Simulation summary

At the B2GP-PLYP-D3(BJ)//ωB97X-D3(BJ) level, the gas-phase ion-pair formation e⁻ + AsOCl2 → AsOCl⁺ + Cl⁻ + e⁻ (remark: not checked against measurements) shows a thermochemical threshold E_th(0 K) of 8.40 eV.
At the PBEsol level, substitutional chromium in 3C-Ag (remark: this method missed its lab check) shows a change in defect formation energy at -1.5% volumetric strain under hydrostatic deformation of -12 meV, a change in defect formation energy at +1.5% volumetric strain under hydrostatic deformation of 11 meV, a formation energy shift under -2% in-plane biaxial strain on (111) of -9 meV, a formation energy shift under +2% in-plane biaxial strain on (111) of 27 meV, a formation energy change ΔE_form (uniaxial stress ∥ [100], -1% strain) of 0 meV and a formation energy change ΔE_form (uniaxial stress ∥ [100], +1% strain) of 2 meV.
According to LC-ωPBE-D3(BJ)/SMD//B3LYP-D4 with no outer waters and a literature proton hydration energy, the aqueous acid–base equilibrium [HfCl2(OH)2(H2O)2] ⇌ H⁺ + [HfCl2(OH)3(H2O)]⁻ (remark: the same calculation in ωB97M-V/SMD missed its lab check; the method's mean absolute error on like measurements is 4.1 log units) has an ionisation constant pKa at 25 °C of 4.9.
At the r2SCAN+rVV10 level, the etch step *RuO + *Cl → RuOCl(g) (the Ru is an adatom, and takes Cl from the terrace) on Ru(0001) at a terrace loading of 1.0 Cl/nm² (cell area 1.01 nm²) shows a zero-point vibrational energy correction to the activation barrier of -0.02 eV.
At the transition-state theory on ωB97M-V//PBE0-D3(BJ) level, the gas-phase reaction As(NiPr2)3 → AsH(NiPr2)2 + iPrN=CMe2 (remark: not checked against measurements) shows a log10 k_uni (s⁻¹) in the high-pressure limit at 200 °C of -16.7, a log10 k_uni (s⁻¹) in the high-pressure limit at 300 °C of -11.4 and a log10 k_uni (s⁻¹) in the high-pressure limit at 400 °C of -7.7.
At the RPBE level, the Σ5 (210)[001] symmetric tilt grain boundary in fcc Ir (remark: the same calculation in r2SCAN missed its lab check) shows a specific grain boundary energy of 1.504 J m-2.
According to r²SCAN, the polar Pca2₁ phase of ZrO2 with 6.25 cat.% Ti ((111) film under -3% biaxial strain, one quasirandom Zr30Ti2O64 supercell, lowest of the unconstrained polarization-reversal paths found, 32 f.u. reversed) (remark: not checked against measurements; the path passes a structure below both polar states) has a polarisation switching barrier of 14.6 meV per formula unit.
According to r²SCAN, an In atom (bonded to 6 O; 2.88 Å from the defect) at interstitial H (charge -1; as a hydroxyl; nearest metals Zn at 2.6 Å, Zn at 2.7 Å, Zn at 2.8 Å, In at 2.9 Å and In at 3.3 Å) in amorphous InGaZnO4 quenched at 270 K/ps (remark: such values missed their lab check, which had only other elements; a learned potential made the glass; metals trap two of the electrons, and in HSE06 such forms are almost never as stable as charge +1; includes a lasting rearrangement of the glass) has a ¹¹⁵In quadrupolar coupling constant C_Q of 316 MHz and an electric-field-gradient (EFG) asymmetry η of 0.55.
According to r²SCAN, an O atom (bonded to 4 Zn at 1.93 to 2.22 Å) in gallium zinc oxide (amorphous, 1 Ga per 2 Zn) (undefected host, quenched structure no. 1) (remark: such values missed their lab check; a learned potential made the glass) has a C_Q(¹⁷O) of 3.28 MHz and an electric-field-gradient (EFG) asymmetry η of 0.43.
According to RPBE-D3//r2SCAN+rVV10, the SiH3Cl/α-Al2O3(0001) adsorption system, bare surface (0.73 intact molecules per nm²) (remark: not checked against measurements; partly dissociated, with a bond stretched by over 18%; at best metastable, as a reacted form is lower in r2SCAN+rVV10; a bond of the surface opens) has an adsorption energy (negative if bound) of -1.46 eV.
At the r2SCAN on HSE06 geometries level, a vacancy of Si next to interstitial O in β-Si3N4 (P63/m) (charge +3, spin 1/2, about C1 symmetry, nucleus: N with 2 N at 1.35 to 1.36 Å and 1 O at 1.37 Å, part of the defect and with the most spin) (remark: in a test radical the isotropic part was over 25% off the all-electron value) shows an isotropic hyperfine parameter A_iso of ¹⁴N of 70.8 MHz and a ¹⁴N anisotropic hyperfine constant b (A∥ = a + 2b) of 30.4 MHz.
According to RPBE//rev-vdW-DF2, Mo(N(CH3)2)4 adsorbed on Mo(110) precovered with 3.4 N(CH3)2 per nm² (A = 1.75 nm²) (remark: the same calculation in rev-vdW-DF2 missed its lab check on clean surfaces; an adsorbed state may be short-lived) has an adsorption energy difference from the bare surface (positive if weaker) of 4.55 eV.